| formula | system | functional | remark | reaction energy of the ligand's uptake [eV] |
|---|---|---|---|---|
| (110) ZnF2 | reaction Zn* + F* + Hdmae(g) → Zn(dmae)* + HF(g) (dmae = 2-dimethylaminoethoxide) at a top Zn atom (originally bonded to 5 F), surface unit cell of 1.65 nm² | rev-vdW-DF2//r²SCAN+rVV10 | not checked against measurements | -1.07 |